| Compound | Case | Theory | Remark | in-plane transverse strain [%] |
|---|---|---|---|---|
| BiSbSeTe$_{2}$ | 2D sheet, +1.5% uniaxial strain in its plane, at right angles to a shortest lattice vector | r²SCAN | - | -0.335 |
| BiSb$_{3}$Se$_{2}$Te$_{4}$ | 2D sheet, -0.8% uniaxial strain in its plane, at right angles to a shortest lattice vector | GGA-PBEsol | - | 0.192 |
| ordered Sb$_{2}$Se$_{2.5}$S$_{0.5}$ | 2D sheet, +1.6% uniaxial strain in its plane, at right angles to a shortest lattice vector | GGA-PBEsol | - | -0.193 |
| SnPtS$_{3}$Se | 2D sheet, +6% uniaxial strain along a shortest lattice vector | GGA-PBE | - | -1.126 |
| PdPtSe$_{2}$S$_{2}$ | 2D sheet, +1.5% uniaxial strain along a shortest lattice vector | GGA-PBEsol | - | -0.057 |
| tungsten zirconium sulfide WZrS$_{4}$ | 2D sheet, +1% uniaxial strain in its plane, at right angles to a shortest lattice vector | GGA-PBE | - | -0.254 |
| HfVSe2Te2 | sheet, +2% uniaxial strain along a shortest lattice vector | GGA-PBE | - | -0.558 |
| NbMoS4 | sheet, -0.75% uniaxial strain in its plane, at right angles to a shortest lattice vector | GGA-PBEsol | - | 0.191 |
| TiSnSSe$_{3}$ | 2D sheet, +2% uniaxial strain along a shortest lattice vector | GGA-PBE | - | -0.524 |
| Nb$_{2}$Se$_{2}$STe | 2D sheet, -1% uniaxial strain in its plane, at right angles to a shortest lattice vector | GGA-PBEsol | - | 0.339 |
| molybdenum rhenium telluride MoReTe$_{4}$ | 2D sheet, +2.4% uniaxial strain along a shortest lattice vector | GGA-PBEsol | - | -0.961 |
| indium(II) selenide | 2D sheet, +1% uniaxial strain along a shortest lattice vector | GGA-PBEsol | - | -0.083 |
| HfZrSiGeTe$_{8}$ | 2D sheet, -1% uniaxial strain along a shortest lattice vector | GGA-PBE | - | 0.100 |
| SnGeS$_{2}$TeSe | 2D sheet, +3% uniaxial strain in its plane, at right angles to a shortest lattice vector | GGA-PBE | - | -0.893 |
| cuprous iodide | 2D sheet, -1.5% uniaxial strain in its plane, at right angles to a shortest lattice vector | GGA-PBE | doubtful | 0.062 |
| W$_{3}$S$_{4}$Se$_{2}$ | 2D sheet, -1.5% uniaxial strain along a shortest lattice vector | GGA-PBEsol | - | 0.288 |